Formula; Symmetry; System; experimental value; Functional; Remark; Result
Sc4RuIr3; Im-3m, #229; -; -; PET-OMAD-S (machine-learned potential); -; "shear modulus (Hill average) 77.82 GPa; Young's modulus (Hill average) 200.9 GPa; highest zone-centre vibration of the computed cell 286.0 cm⁻¹; energy of mixing from ScIr and ScRu in the Pm-3m structure -35.05 meV/atom; Poisson's ratio (Hill average) 0.291; longitudinal speed of sound in a polycrystal 4.879 km/s"
SrRhAl4Si2; P4/mmm, #123; -; -; LAK; -; density of states within about 0.2 eV of the Fermi level 0.203 states/eV per atom
Nb2CSb MAX phase; -; -; -; PBEsol+DMFT; -; "largest lasting moment of a d shell in the paramagnet 0.088 μB; largest instantaneous moment of a d shell 1.703 μB; mass enhancement of the quasiparticles 1.084"
ScIn4N5; I-4m2, #119; -; -; DFT-r2SCAN; -; volume 15 Å³ per atom
Ti2Pt2Ni2InAl; P-4m2, #115; at 9 GPa; -; vdW-DF3-opt2; -; volume 14 Å³ per atom
Ti4Ta4SiGe3; Amm2; +1.2% biaxial strain in the (100) plane; -; DFT-PBEsol; -; "longest distance from Ge to its first shell of neighbours 2.778 Å; strain normal to the (100) plane -0.483 %"
YGeNO2; Imma, #74; -; -; DFT (LDA); doubtful: it includes the strain energy of another functional's geometry; formation energy -2.2 eV per atom
Ti4S5O; C2; -; -; DFT-PBEsol; -; "density of states within about 0.4 eV of the Fermi level 0.559 states/eV per atom; shear modulus (Hill average) 62.27 GPa; Young's modulus (Hill average) 151.3 GPa; highest zone-centre vibration of the computed cell 448.6 cm⁻¹; Poisson's ratio (Hill average) 0.215; longitudinal speed of sound in a polycrystal 6.650 km/s"
AgAl2B6; P6/mmm, #191; -; -; DFT-r2SCAN; -; theoretical band gap 0.0 eV
MgCd3Zn2O6; P3m1; -; -; DFT-PBEsol; -; "elastic constant C44 17.98 GPa; Poisson's ratio (Hill average) 0.402; longitudinal speed of sound in a polycrystal 4.982 km/s; transverse speed of sound in a polycrystal 2.015 km/s; elastic Debye temperature 282.8 K"
wurtzite zinc(II) oxide; -; -; band gap 3.3 eV (adamantine, 300 K); mBJ; -; theoretical band gap 2.6 eV
BiNbO4; C2; on the lattice of BiVO4; -; DFT-r2SCAN; -; "onset of strong absorption (10 per μm) 4.602 eV; reflectance at 589 nm 15.55 %; refractive index at 589 nm 2.302; extinction coefficient at 589 nm 0.000; refractive index at 193 nm 2.220; extinction coefficient at 193 nm 1.359"
PbGeSeTe; R3m, #160; -; -; DFT-HSE06; -; theoretical smallest direct gap 0.799 eV
LiSeAsS; Pm, #6; -; -; DFT-HSE06; -; theoretical band gap 0.5 eV
ZnCdSn3O8; Cm, #8; +1.5% uniaxial strain along [010], other dimensions held; -; DFT-HSE06; -; theoretical band gap 2.9 eV
RbNa2Sc3Te6; Cm, #8; -; -; DFT-r2SCAN; -; lowest optical phonon at the zone centre (negative if imaginary) 65.86 cm⁻¹